Computed values

Crystal & Symmetry & System & Functional & Remark & Result & observed \\
\hline
AgLi$_{2}$IrH$_{6}$ & P-3m1 & biaxially strained by +0.5% in the (0001) plane & AM05 & - & mean atomic volume 11 Å³ per atom & - \\
RhPtAl$_{2}$ & Fm-3m & - & HSE12s & - & N(E) within ~0.2 eV of E$_{F}$ 0.491 states/eV per atom; Fermi-surface average of v$_{F}$ 6.827 10⁵ m/s & - \\
Mg2Cu3Ge & P63/mmc & - & SevenNet-0 (machine-learned potential) & - & mean atomic volume 15 Å³ per atom & - \\
TiNb$_{5}$Ga$_{2}$C$_{2}$ & Amm2 & - & r²SCAN & - & B$_{0}$ 199 GPa & - \\
Kr & Fm-3m & biaxially strained by +2% in the (111) plane & SCAN & - & electron effective mass m* 0.53 m_0 & unstrained Kr (solid, Fm-3m): electron mass = 0.5 m_e (from Wannier series of methyl iodide impurity, impurity absorption spectra) \\
BiSb$_{3}$As$_{4}$Te$_{4}$ & Cm & - & rev-vdW-DF2 & - & formation enthalpy 0.0 eV/atom & - \\
Sr$_{3}$Y$_{4}$O$_{9}$ & R3 & - & optB88-vdW & doubtful: it includes the strain energy of another functional's geometry & formation enthalpy -3.7 eV/atom & - \\
Nb6InGa & Pm-3 & -1.2% uniaxial strain along [111] & r²SCAN & - & mean atomic volume 18 Å³ per atom & - \\
BiAsTe$_{3}$ & P2$_{1}$/m & - & GGA-PBEsol & - & formation enthalpy -0.1 eV/atom & - \\
VCd$_{3}$ & Pm-3m & lattice fixed to that of NbCd$_{3}$ & r²SCAN+SOC & - & net spin moment 0.8 μB per atom & - \\
Cd$_{2}$Pb$_{3}$S$_{3}$Se$_{2}$ & Imm2 & lattice fixed to that of Cd$_{2}$Hg$_{3}$S$_{3}$Se$_{2}$ & TASK & - & computed E$_{gap}$ 1.5 eV & - \\
Mn2Rh3As & P-3m1 & - & PBEsol+DMFT & - & largest screened d-shell local moment in the paramagnetic phase 3.903 Bohr magnetons; highest instantaneous on-site magnetic moment of the d electrons 4.005 Bohr magnetons & - \\
Al$_{2}$SeSCl$_{2}$ & Pm & ε = +2.4% along [010], all other strain components zero & HSE06+D3 & - & average nearest-neighbor distance ⟨d$_{NN}$⟩ 2.175 Å; shortest S–neighbor distance in the first coordination shell 2.300 Å; distance from sulfur to the furthest atom in its first coordination sphere 2.334 Å & - \\
pyrite-type SiN$_{2}$ & - & -2.4% [001] uniaxial strain & GFN1-xTB (tight binding) & - & energy relative to the unstrained structure 9.739 meV/atom; uniaxial stress (+ tensile, − compressive) -17.35 GPa & - \\
Al$_{4}$BN$_{4}$As & R3m & - & r²SCAN+rVV10 & - & cell parameter a 2.946 Å; lattice constant c 46.65 Å; volumetric mass density 3.546 g/cm³; average nearest-neighbor distance ⟨d$_{NN}$⟩ 1.855 Å & - \\
CaInZnSi$_{2}$ & I-4m2 & - & HISS & - & computed E$_{gap}$ 0.0 eV & - \\